Computed values

Crystal	System	Theory	Remark	Result
Ru(0001) with no preadsorbed species	band of the C-C stretch of CH3 bonded to C (2 modes per cell) at the reacting site before the step ZnEt* → Zn* + Et* (earlier: ZnEt2 dissociates at its bond to Et), computational cell 1.0 nm² in area	rev-vdW-DF2	not checked against measurements	IR intensity per cell with the field normal to the surface 2.9 km/mol
bare Si(001) slab with the (2×1) reconstruction	band of the C-H stretch of CH bonded to three Si (one mode per cell) at the reacting site after the step AsH3(g) → AsH2* + H* (at the two atoms of one dimer (bare Si and bare C)), computational cell 2.4 nm² in area	GGA-PBEsol	not checked against measurements; the product may have lower forms; rough, from few k-points	infrared band strength per cell, summed over the two in-plane axes 9.5 km/mol